First-principles data

Pd<sub>5</sub>Cu (Cmmm) / PET-OMat-S (machine-learned potential) / V/N 14.8 Å^3/atom
B8 BeTe, at 20 GPa / DFT-HSE06 / V/N 15.7 Å^3/atom
MgAl<sub>2</sub>Se<sub>2</sub>S<sub>2</sub> (P-4) / PET-OMat-S (machine-learned potential) / V/N 24.3 Å^3/atom
BaSrSc<sub>4</sub>O<sub>8</sub> (P-31m) / DFT-HSE06 / cell parameter a 5.788 Å / lattice parameter c 8.081 Å / density 3.773 g/cm³ / average nearest-neighbour interatomic distance 2.080 Å
Ca2MgAuN (P4/mmm) / DFT-PBEsol / ΔH<sub>f</sub> -0.73 eV/atom
Ir<sub>8</sub>Ni<sub>3</sub> (C2/m), at 2.5 GPa / DFT-r2SCAN / maximum distance from Ir to its first-shell neighbors 2.718 Å / ΔV/V -0.728 %
CoPtO<sub>4</sub> (I4<sub>1</sub>md), spins ferromagnetic / DFT-PBEsol / density of states within about 0.4 eV of the Fermi energy 0.638 states/eV per atom / spin polarisation in the vicinity of the Fermi level -7.63 % / maximum spin magnetic moment on a single atom 0.863 μ_B
Y<sub>2</sub>O (P-3m1), on the lattice of Sc2O / DFT-r2SCAN / elastic stiffness coefficient c<sub>13</sub> 142.6 GPa / elastic stiffness coefficient c<sub>33</sub> 272.7 GPa / elastic stiffness coefficient c<sub>44</sub> 7.50 GPa / Poisson's ratio (Hill) 0.417